Computed values

monoclinic ZrO2(001) hydroxylated to 7.5 bridged OH groups/nm², surface Zr atom (bonded to 6 O, and to O of the adsorbate; 1.1 Å below the adsorbate-free surface's top heavy atom) beside the adsorbed product of the step O-Hf(NEtMe)3* + H2O → O-Hf(NEtMe)2(OH)* + HNEtMe (earlier: Hf(NEtMe)4 binds at O-H and loses NEtMe as HNEtMe), θ = 0.93 nm⁻² by PBEsol ΔSCF on r2SCAN+rVV10 geometries (remark: its lab check passed, but had no case like this; its calibration, in a metal, may not carry over; the product may have lower forms; less sure for a transition metal in a compound) -> core-level Zr 3d5/2 binding energy (from the vacuum level of the adsorbate-free surface, calibrated to one measured line) 186.16 eV